According to PBEsol, Cu1 La5 Sb3 in P6_3/mcm has a formation energy from the elements of -0.9 eV/atom.
According to r²SCAN+rVV10, Cu1 Pt7 Sn8 Te8 in P1 has a formation energy from the elements of -0.5 eV/atom.